Within derived from G0W0 from HSE06, BaLaF5 [P4/nmm] is found to have a one-shot GW bandgap correction ΔE_g on top of HSE06 of 2.09 eV. Ba3PbF8 [I4/mmm] was studied in derived from G0W0 from HSE06, where its one-shot GW bandgap correction ΔE_g on top of HSE06 equals 2.20 eV. Zn₂TeSe [P4̄m2] was studied in derived from G0W0 from HSE06, where its one-shot GW bandgap correction ΔE_g on top of HSE06 equals 0.49 eV. Cd₄TeSeS₂ [I4̄2m] was studied in derived from G0W0 from HSE06, where its one-shot GW bandgap correction ΔE_g on top of HSE06 equals 0.45 eV.